First-principles data

When RbMgNiF6 (space group Imma) is calculated with r2SCAN+U, the formation energy is -2.84 eV atom⁻¹. When chromium uranate (space group Pbcn) is calculated with r²SCAN, the formation energy is -3.10 eV atom⁻¹.